Simulation summary

crystal  system  theory  remark  work function [eV]
Sn3CuO4  F substituting for O (next to 4 Sn) in a sheet, 1 in 16  r2SCAN+rVV10  doubtful  4.45